Simulation summary

a mean-field microkinetic model on optB88-vdW//rev-vdW-DF2 (worse than guessing on published processes) predicts that thermal ALD of CuAl2 on Al-terminated θ-CuAl2(001) from [Cu(Me-amd)]2, then Al(CH3CH(CH2)CH3)3 (doses: 10 Pa for 2 s then 100 Pa for 10 s, with 5 s purges, Me-amd: N,N'-dimethylacetamidinate) (remark: this model missed its lab check; growth from the precursor alone may be false; the precursor already loosens a ligand as it lands; the model has no sink for the precursor's carbon, so any that stays limits growth; saturation is unsure, as dense layers rebuild the surface; growth, off the film's composition, with solid AlN favoured; the co-reactant alone keeps depositing its own metal; not yet steady) has a net Al growth per cycle (300 °C) of 0.076 atoms/nm² and a net Cu growth per cycle (300 °C) of 0.17 atoms/nm².
r2SCAN+rVV10 gives the band of the umbrella of CH3 bonded to Al (one mode per cell) at the reacting site before the step Cl* + AlMe2* → AlMe2Cl (earlier: AlMe2Cl monomer dissociates at its bond to Cl) on bare Rh(111) (1.0 nm² cell) (remark: not checked against measurements) an infrared intensity (per cell, field normal to the surface) of 5.4 km/mol.
r2SCAN+rVV10//rev-vdW-DF2 predicts that the reaction Ir(EtCp)(chd)* → Ir(cyclo[CH2CHCHCHCHCH])(EtCp)* + H* on Ir(100) (chd: 1,3-cyclohexadiene) (remark: the same calculation in rev-vdW-DF2 missed its lab check; an adsorbed state has a lower form, perhaps behind a barrier) has an activation barrier from the adsorbed reactant of 0.69 eV.
r2SCAN predicts that an O atom (bonded to 2 Ga and 1 Zn at 1.83 to 1.94 Å) (the higher in coupling of 2 such) in gallium zinc oxide (amorphous, 2 Ga per 1 Zn) (defect-free, quenched sample 4) (remark: such values missed their lab check; a learned potential made the glass) has a quadrupole coupling C_Q of ¹⁷O of 5.78 MHz and a field-gradient asymmetry η of 0.78.